[PBE0-D3(BJ) on r²SCAN+rVV10 geometries] amorphous HfO₂ network, reaction Hf-O + H2O → Hf-OH + H-O of one molecule with one Hf-O bond, at one representative 2.2 Å Hf–O bond, attacked Hf coordinated by 6 O, leaving O by 4 Hf at 99°, 102° and 105° to that bond (remark: barely checked against measurements; a learned potential made the glass; other bonds change too; probably about 0.2 eV too low, to judge by coupled cluster on molecules; the search is unsure in glasses with a metal; includes the molecule's move from another atom, where it may react more easily; the attacked bond doesn't fully break; a higher saddle may lie on the way): ΔE‡ relative to the molecule's lowest minimum beside the bond = 3.12 eV
[r²SCAN+rVV10] β-Si3N4(0001) with 6.0 OH and 6.0 NH per nm², reaction OH* + aniline → NHPh* + H2O, 1.50 nm² cell (remark: this method missed its lab check on barriers; the slab has a lower form): activation energy Ea referenced to the adsorbed state = 2.60 eV, ETS − E(separated reactants) = 1.82 eV